Computed values

Formula & Space group & Case & Functional & Remark & Result \\
\hline
reaction 5 TiCpCl3(g) + 23 SiH4(g) → Ti5Si3(s) + 5 cyclo[CH(SiH3)CHCHCHCH](g) + 15 SiH3Cl(g) + 16 H2(g) & - & - & RPBE//rev-vdW-DF2 & this method missed its lab check, putting depositions too far uphill & ΔE_rxn (electronic) 6.61 eV; reaction free energy at 200 °C with each gas at 1 bar 1.41 eV; reaction free energy at 300 °C with each gas at 1 bar 0.42 eV; reaction free energy at 400 °C with each gas at 1 bar -0.62 eV \\
alpha-quartz SiO2 & P3_221 & oxygen divacancy (V_O–V_O), total spin moment of 1 μB in the +1 charge state and 0 μB in the 0 charge state, with a metastable structure in the +1 charge state & HSE06 hybrid DFT & one charge is never the lowest (negative U) & offset ΔQ of the potential energy curve minima for charge states +1 and 0 2.53 amu^½ Å; maximum atomic displacement between charge states +1 and 0 0.26 Å \\
reaction Ir(EtCp)(cod)* → Ir(cyclo[CCH2CH2CHCHCH2CH2CH])(EtCp)* + H* on Ir(111) precovered with 3.7 CO per nm² & - & 1.61 nm² cell, cod: 1,5-cyclooctadiene & optB88-vdW//rev-vdW-DF2 & the same calculation in rev-vdW-DF2 missed its lab check on clean surfaces' barriers; any barrier to entering the layer is left out & saddle-point energy with respect to the gaseous reactant -1.03 eV \\
H2(ads) on (Al,Sc)-terminated Al3Sc(111) with CH3(ads) already present at 8.6 nm⁻² & - & supercell area of 1.16 nm² & optB88-vdW//rev-vdW-DF2 & the same calculation in rev-vdW-DF2 missed its lab check on clean surfaces & energy of adsorption (negative = exothermic) -0.09 eV \\
amorphous In-Zn mixed oxide with a molar In-to-Zn ratio of 2:1 & - & O atom (bonded to 3 In and 1 Zn; 2.68 Å from the defect) at an O vacancy (charge +2; the missing O was bonded to 4 In; nearest metals In at 2.1 Å, In at 2.3 Å, In at 2.5 Å, In at 2.6 Å and In at 3.3 Å) & r2SCAN meta-GGA & not checked against measurements; a learned potential made the glass; without the cell's charged background, about 0.2 eV higher per unit of positive charge; with the core hole its sign may differ & initial-state contribution to the O 1s binding energy shift from the average over O atoms in the defect-free film -0.49 eV; initial-state chemical shift of the O 1s XPS binding energy from the same atom's defect-free value 0.13 eV \\
monoclinic HfO2 & - & Nb–F complex (Nb_Hf–F_O), charge +1, spin 1/2, on the O site with 3 Hf at a mean 2.08 Å, about C1 symmetry, nucleus: Hf with 7 O at 2.04 to 2.25 Å, 3.56 Å from the atom with the most spin & HSE06 hybrid DFT & hardly checked against measurements for such a metal; the isotropic part lacks core polarization & isotropic hyperfine coupling constant of ¹⁷⁷Hf 8.35 MHz; dipolar ¹⁷⁷Hf hyperfine coupling constant T (A∥ = a_iso + 2T) 0.44 MHz \\
I-terminated Ge(100)-(2×1) (one I per dimer atom) & - & etch step (*Ge)2(*GeI)GeI + H2O(g) → (*Ge)2(*GeI)Ge(OH) + HI(g) (H2O replacing I), cell area 1.28 nm² & r²SCAN+rVV10 & - & newly formed Ge–O bond distance in the product state 1.78 Å \\
m-ZrO2 & - & N–C complex (N_O–C_O), charge +3, at a 3-fold site of O, C1 symmetry, local vibrational mode: the only one, mainly a stretch of N-C & r2SCAN meta-GGA & its lab check passed, but had no case like this & Δω_harm (¹⁴N → ¹⁵N at the defect N) -31.8 1/cm; harmonic vibrational frequency shift on substituting ¹³C for the defect's ¹²C -44.2 1/cm \\
amorphous Ga-Zn mixed oxide with a molar Ga-to-Zn ratio of 1:2 & - & O atom (neighbours Ga at 1.81 Å (which has 4 O), Zn at 1.90 Å (4 O), Zn at 1.93 Å (4 O); 3.19 Å from the defect) at an O vacancy holding one H (charge 0; as H on metal; the missing O was bonded to 2 Ga and 1 Zn; nearest metals Ga at 1.7 Å, Ga at 2.0 Å, Zn at 2.1 Å, Zn at 2.5 Å and Zn at 3.4 Å) & LAK on r²SCAN geometries & not checked against measurements; a learned potential made the glass; this form is never the stable one in HSE06 & ¹⁷O isotropic hfcc -71.1 MHz; smallest-magnitude principal component of the oxygen-17 hyperfine interaction -62.3 MHz; intermediate-magnitude principal component of the oxygen-17 hyperfine interaction -62.5 MHz; ¹⁷O hyperfine coupling Azz (largest-magnitude principal value) -88.3 MHz \\
ordered GeSe0.25S0.75 & P-1 & Au-on-Ge substitution (Au_Ge), ordered alloy, host site 2i (neighbors: 2 × S, 1 × Se, ⟨d⟩ = 2.48 Å) & r²SCAN+rVV10 with HSE06 band edges & spin-orbit coupling matters here, and is left out; less sure for a partly filled d or f shell; may be too deep; this method missed its lab check & charge-state transition level (−/3−) referenced to the VBM 1.12 eV; charge-state transition level (−/3−) under the CBM 0.50 eV \\
4H-SiC & P63mc & S on C's site next to interstitial N, on the hexagonal site of C, net spin 1 μB at charge 0 and 0 μB at charge -1, in a metastable form at charge 0 & DD-r²SCAN + one-dimensional multiphonon theory with HSE06 coupling & one charge is never the lowest (negative U); such values missed their lab check badly, and real capture can be far faster & direct multiphonon electron capture cross-section at 300 K, charge state 0 1.8e-19 cm² \\
Si & - & F–Sn complex (F_i–Sn_Si), total spin moment of 1 μB in the 0 charge state and 0 μB in the -1 charge state, with a metastable structure in the 0 charge state & DD-r²SCAN & one charge is never the lowest (negative U); such values missed their lab check & vertical PL energy, conduction band electron captured by the defect at q = 0 0.69 eV; E_opt (vertical), electron photoionization to the conduction band from charge -1 1.01 eV; vertical emission energy for recombination of a valence band hole with the defect in charge state -1 0.14 eV; vertical absorption energy for exciting a valence band electron to the defect at charge 0 0.46 eV \\